{"formula": "the reaction cod* → cyclo[CH2CH2CHCHCH2CHCHCH]* + H* on Rh(211)", "case": "cod: 1,5-cyclooctadiene", "xc": "rev-vdW-DF2", "C-H distance in the transition state (breaking bond) [Å]": 1.37, "magnitude of the transition state's imaginary frequency (rigid slab) [cm-1]": 560, "net Bader charge on the adsorbate in the transition state [e]": -0.09, "zero-point correction to the forward barrier [eV]": -0.14}
{"formula": "surface reaction cyclo[C(C(CH)(CH₃))CHCHC(CH₂)CHCH](a) → cyclo[C(C(C)(CH₃))CHCHC(CH₂)CHCH](a) + H(a) on the Ru(101̄1) facet", "xc": "rev-vdW-DF2", "C-H distance in the transition state (breaking bond) [Å]": 1.59, "magnitude of the transition state's imaginary frequency (rigid slab) [cm-1]": 796, "net Bader charge on the adsorbate in the transition state [e]": -0.98, "zero-point correction to the forward barrier [eV]": -0.10}
{"formula": "the reaction PhEt* → cyclo[C(CHCH3)CHCHCHCHCH]* + H* on Mo(110)", "case": "PhEt: ethylbenzene", "xc": "rev-vdW-DF2", "C-H distance in the transition state (breaking bond) [Å]": 1.47, "magnitude of the transition state's imaginary frequency (rigid slab) [cm-1]": 843, "net Bader charge on the adsorbate in the transition state [e]": -1.06, "zero-point correction to the forward barrier [eV]": -0.13}
{"formula": "the reaction CH3CH2CH2* → CH3CH2CH* + H* on Ir(111)", "xc": "rev-vdW-DF2", "C-H distance in the transition state (breaking bond) [Å]": 1.48, "magnitude of the transition state's imaginary frequency (rigid slab) [cm-1]": 636, "net Bader charge on the adsorbate in the transition state [e]": -0.05, "zero-point correction to the forward barrier [eV]": -0.11}